Computed values

At the GGA-PBEsol level, monoclinic Mg4SnGeO8 (#8) (remark: doubtful: the cell and its end members may not have kept one structure) shows a ΔE_mix vs. Cmc21 Mg2GeO4 and Cmc21 Mg2SnO4 of 8.763 meV/atom.